First-principles data

## LiIrF4 (P21212)
r2SCAN+U results
theoretical density: 6.77 g cm⁻³
E_compound − E_competing phases: 50 meV/atom

## ScSn2NbO6 (Imm2)
DFT-PBEsol results
calculated min. direct gap: 2.59 eV

## BaAl2 (Imma)
DFT-PBE results
theoretical density: 3.89 g cm⁻³
E_compound − E_competing phases: 4 meV/atom
cohesive energy E_c: 3.17 eV/atom
N(E_F): 0.14 per eV per atom

## LiPaCu2P2 (P-3m1)
DFT-r2SCAN results
total magnetic moment per atom: 0.00 Bohr magnetons per atom

## cubic PrAlO3, spin-paired calculation
DFT-PBE results
E_form: -3.18 eV/atom

## Pd3Ge (I-4)
DFT-r2SCAN results
mean atomic volume: 15.1 Å3/atom

## RhH2 (P6_3mc)
DFT-r2SCAN results
mean atomic volume: 6.9 Å3/atom

## SmThAs2S2 (P4mm)
DFT-PBE results
theoretical density: 7.42 g cm⁻³
E_compound − E_competing phases: -23 meV/atom
N(E_F): 0.24 per eV per atom

## Li2AgO2 (C2/m)
DFT-r2SCAN results
mean atomic volume: 10.4 Å3/atom

## K2TlBiF6 (P2_1)
DFT-HSE06 results
calculated min. direct gap: 5.43 eV

## MgMnO3 (R-3)
r2SCAN+U results
theoretical density: 4.37 g cm⁻³
E_compound − E_competing phases: -13 meV/atom

## BiCdO2Cl (P2_1/m)
DFT-HSE06 results
calculated E_g: 4.18 eV

## LuOF (F-43m)
DFT-HSE06 results
calculated E_g: 7.21 eV

## TlAuS (Imma)
DFT-HSE06 results
calculated E_g: 0.00 eV

## BaIn2 (P6/mmm)
DFT-r2SCAN results
theoretical density: 5.60 g cm⁻³
cohesive energy E_c: 2.88 eV/atom
N(E_F): 0.55 per eV per atom

## Y2MgCoO6 (P2_1/c)
r2SCAN+U results
calculated min. direct gap: 1.76 eV